DFT results

| Formula | Space group | Theory | Remark | E_mix (ref. LuN and TiN, both Fm-3m) [meV atom⁻¹] |
|---|---|---|---|---|
| LuTi3N4 | Pm-3m | LAK | doubtful: it includes the strain energy of another functional's geometry | 153.3 |